Task: estimate the ωB97X-D3(BJ) result for the transition-state structure for the Si(CH₃)₃(OOSi(OSiH₃)₃) + HCl channel of the gas-phase SiCl(CH₃)₃ + Si(OOH)(OSiH₃)₃ reaction (singlet path; second reactant: a molecular model of a hydroperoxide; surface modeled: silica).
Answer: magnitude of the imaginary vibrational frequency 145 1/cm and total Hirshfeld charge of the reactant 1 fragment -0.16 e

Q: What does ωB97X-D3(BJ) give for the transition state of the gas-phase oxidative addition Cu(hfac) + Si2H6 → Cu(SiH3)2(hfac) (singlet path, step 2 of 2; hfac: hexafluoroacetylacetonate)?
A: The magnitude of the imaginary vibrational frequency is 77 1/cm and the total Hirshfeld charge of the reactant 1 fragment is -0.07 e.

Task: estimate the ωB97X-D3(BJ) result for the activated complex in the gas-phase reaction between C₆H₅NH₂ and Si(OCH₃)(OSiH₃)₃ yielding CH₃OH and Si(OSiH₃)₃(NHC₆H₅) (singlet path; second reactant: a molecular model of a methoxy group; surface modeled: silica).
Answer: magnitude of the imaginary vibrational frequency 164 1/cm and total Hirshfeld charge of the reactant 1 fragment 0.47 e

Q: What does ωB97X-D3(BJ) give for the transition state of the gas-phase reaction Mo(MeCp)(CO)2(NO) + Si(NH2)4 → Mo(NH2)(CO)2(NO) + Si(NH2)3(cyclo[C(CH3)CHCHCHCH]) (singlet path, step 2 of 2; second reactant: a molecular model of an amino group; surface modeled: silicon nitride) (remark: another of the model's groups binds in the highest saddle, which may lie too low)?
A: The magnitude of the imaginary vibrational frequency is 53 1/cm, the length of the additional Mo-N bond between the two reactants is 2.29 Å, the Mayer bond order (MBO) of the additional Mo–N bond linking the reactants is 0.40 and the total Hirshfeld charge of the reactant 1 fragment is 0.03 e.

Q: What does ωB97X-D3(BJ) give for the transition state of the gas-phase oxidative addition CoCp(CO) + CH3CH2I → Co(C2H5)CpI(CO) (singlet path) (remark: spin-contaminated)?
A: The magnitude of the imaginary vibrational frequency is 674 1/cm, the total Hirshfeld charge of the reactant 1 fragment is -0.07 e and the magnitude of the net spin population on the first reactant's atoms is 0.23.

Task: estimate the ωB97X-D3(BJ) result for the transition state of the gas-phase ligand exchange Pt(CH3)3Cp + AlH3 → PtH(CH3)2Cp + AlH2(CH3) (singlet PES, step 1/2).
Answer: magnitude of the imaginary vibrational frequency 328 1/cm, length of the additional Pt-Al bond between the two reactants 2.85 Å, Mayer bond order (MBO) of the additional Pt–Al bond linking the reactants 0.20 and total Hirshfeld charge of the reactant 1 fragment 0.23 e

Task: estimate the ωB97X-D3(BJ) result for the RhCl(CO)₂ + AlH(CH₃)₂ → RhH(CO)₂ + Al(CH₃)₂Cl ligand-exchange transition state in the gas phase (singlet PES, step 2/2).
Answer: magnitude of the imaginary vibrational frequency 93 1/cm, length of the additional Rh-Al bond between the two reactants 2.50 Å, Mayer bond order (MBO) of the additional Rh–Al bond linking the reactants 0.30, length of the additional Rh-C bond between the two reactants 2.59 Å, Mayer bond order (MBO) of the additional Rh–C bond linking the reactants 0.21 and total Hirshfeld charge of the reactant 1 fragment -0.02 e

Q: What does ωB97X-D3(BJ) give for the transition state of the gas-phase oxidative addition Co(CH2CHCH2)(CO)2 + SiH2Cl2 → Co(CH2CHCH2)(SiH2Cl)Cl(CO)2 (singlet path)?
A: The magnitude of the imaginary vibrational frequency is 106 1/cm and the total Hirshfeld charge of the reactant 1 fragment is 0.06 e.

Q: What does ωB97X-D3(BJ) give for the transition state of the gas-phase abstraction Pt(MeCp)(CH3)3 + CH3 → Pt(MeCp)(CH2)(CH3)2 + CH4 (on the doublet surface)?
A: The magnitude of the imaginary vibrational frequency is 1806 1/cm, the total Hirshfeld charge of the reactant 1 fragment is 0.05 e and the total spin population on the atoms of the first reactant is 0.49.

Q: What does ωB97X-D3(BJ) give for the transition state of the gas-phase ligand exchange ZrCl4 + Si2H6 → ZrHCl3 + SiH3SiH2Cl (singlet path)?
A: The magnitude of the imaginary vibrational frequency is 210 1/cm, the Zr···Si separation in the shorter of the additional bonds joining the reactants is 3.18 Å, the MBO(Zr–Si) for the shorter additional inter-reactant bond is 0.21, the Zr–Si bond length for the longer additional bond between the two reactants is 3.34 Å, the Zr–Si Mayer bond order (longer extra bond linking the reactants) is 0.12 and the length of the additional Zr-H bond between the two reactants is 2.37 Å.

Task: estimate the ωB97X-D3(BJ) result for the transition state of the gas-phase oxygen transfer RhCl(CO)2 + N2O → RhOCl(CO)2 + N2 (singlet reaction channel).
Answer: magnitude of the imaginary vibrational frequency 1125 1/cm, total Hirshfeld charge of the reactant 1 fragment 0.03 e and magnitude of the net spin population on the first reactant's atoms 0.26

Task: estimate the ωB97X-D3(BJ) result for the transition state of the gas-phase ligand exchange Ni(CH2CHCH2)Cp + Al(CH3)2Cl → NiCpCl + Al(CH2CHCH2)(CH3)2 (singlet PES, step 1/2) (remark: spin-contaminated).
Answer: magnitude of the imaginary vibrational frequency 114 1/cm, length of the additional Ni-Al bond between the two reactants 2.81 Å, Mayer bond order (MBO) of the additional Ni–Al bond linking the reactants 0.12, total Hirshfeld charge of the reactant 1 fragment 0.25 e and magnitude of the net spin population on the first reactant's atoms 0.00